{"compound": "Ca2HfRuO6", "space_group": "P21/c", "method": "r2SCAN", "magnetic moment on the ruthenium atom [μ_B]": 1.16}
{"compound": "CaNbO₃", "space_group": "#161", "method": "r2SCAN", "volume-normalised absorption cross-section of a small spherical particle in water over 400–700 nm [μm²/μm³]": 8.9, "volume-normalised absorption cross-section of a small spherical particle in water over 700–1350 nm [μm²/μm³]": 43}
{"compound": "ZnMnTeO₆", "space_group": "#163", "method": "r²SCAN+U", "hole eff. mass (ab plane) [mₑ]": 6.0, "mh* (∥ c) [mₑ]": 2.3}
{"compound": "Sr₂Cu₄AgSb₃", "space_group": "#115", "method": "HSE06", "theoretical VBM–CBM gap [eV]": 0.00}